formula  symmetry  system  functional  remark  Fermi contact term for ⁶⁹Ga [MHz]  Ga-69 dipolar hyperfine constant A<sub>dip</sub> (A∥ = A<sub>iso</sub> + 2A_dip) [MHz]
hexagonal GaN  -  P-on-N substitution adjacent to a Cd-on-Ga substitution, charge 0, spin 1/2, about Cs symmetry, nucleus: Ga with 4 N at 1.93 to 1.95 Å, 4.91 Å from the atom with the most spin, mean of 2 alike  PBEsol on HSE06 geometries  the isotropic part lacks core polarization  11.8  2.33
beta-Ga<sub>2</sub>O<sub>3</sub>  No. 12  Mg-on-Ga substitution adjacent to an In-on-Ga substitution, charge +1, spin 1, on the Ga site with 6 O at a mean 2.00 Å and the Ga site with 6 O at a mean 2.00 Å, about C1 symmetry, nucleus: Ga with 4 O at 1.81 to 1.91 Å, 3.65 Å from the atom with the most spin  DD-PBE0 on HSE06 geometries  the isotropic part lacks core polarization  -39.5  1.11
zinc-blende GaAs  -  Ga on the As site adjacent to As on the Ga site, charge -1, spin 1/2, about C3v symmetry, nucleus: Ga with 4 As at 2.44 to 2.46 Å, 2.46 Å from the atom with the most spin, mean of 6 alike  DD-PBE0 on HSE06 geometries  this charge is never the stable one; rough, as it's sensitive to the k-mesh; the isotropic part lacks core polarization  43.1  2.56